## VSe2 (space group P63/mmc), on the lattice of VS2
HSE03 results
magnetic moment: 0.33 Bohr magnetons per atom

## CuYSn intermetallic (space group P63mc)
LDA results
heat of formation: -0.68 eV per atom

## GeSi5N8 (space group F-43m), -1.6% [111] uniaxial strain
r2SCAN results
total energy per atom referenced to zero strain: 5.129 meV per atom
uniaxial stress σ (positive in tension): -12.16 GPa

## RhCuTe4 (rhodium copper telluride) (space group P2/m), +0.8% [100] uniaxial strain
SevenNet-l3i5 (machine-learned potential) results
remark: without LO-TO splitting
highest optical phonon frequency at Γ: 187 cm⁻¹

## AgCuBi intermetallic (space group I4mm)
r2SCAN results
volume per atom: 20.0 Å^3/atom

## SrCa4O5 (strontium calcium oxide) (space group C2/m), (001) in-plane biaxial strain of +0.8%
vdW-DF3-opt2 results
calculated lowest direct band-gap energy E_dir: 3.782 eV

## In2AlGaSe6 (space group P1)
HSE06 results
calculated band-gap energy: 1.92 eV

## HfCl2Br2 (space group P2/c)
HSE06+D3 results
volume per atom: 31.9 Å^3/atom

## BaMgSe2 (barium magnesium selenide) (space group R3m)
r2SCAN results
mh* (harmonic average over directions): 0.393 m0

## Sn3Ge4 (tin germanide) (space group R-3m)
r2SCAN results
remark: metallic, and in good metals electrons carry most of the heat; the lattice part leaves out scattering by electrons, so may be too high
wavenumber of the lowest-lying optical phonon at the Brillouin zone centre (negative if imaginary): 27.60 cm⁻¹
average lattice thermal conductivity at 300 K: 21.49 W m⁻¹ K⁻¹
lattice thermal conductivity perpendicular to the c axis at 300 K: 23.34 W m⁻¹ K⁻¹
c-axis lattice thermal conductivity at 300 K: 17.78 W m⁻¹ K⁻¹
average lattice thermal conductivity of the isotopically pure crystal at 300 K: 23.25 W m⁻¹ K⁻¹

## CdI2-type zirconium ditelluride, +3% [1-100] uniaxial strain
LDA results
remark: without LO-TO splitting
highest optical phonon frequency at Γ: 219 cm⁻¹

## bismuth vanadate (space group C2)
r2SCAN results
average high-frequency dielectric constant: 4.529
directionally averaged long-wavelength refractive index: 2.128
observed: BiVO4 (phase not stated): refractive index 2.45 (at 670 nm, mean index)